Computed values

According to r²SCAN+rVV10, KRe2O4F7 [#13] has a shear modulus of 14.5 GPa, a Young's modulus of 35.7 GPa, a Poisson ratio of 0.23, a density of 5.27 g/cm³, a hydrostatic bulk modulus of 22.0 GPa and a universal anisotropy index of 0.14. At the r²SCAN level, Y3Zn2Al [#123] shows a shear modulus of 39.9 GPa, a Young's modulus of 99.6 GPa, a Poisson ratio of 0.25, a density of 5.13 g/cm³, a hydrostatic bulk modulus of 66.2 GPa and a universal anisotropy index of 1.3.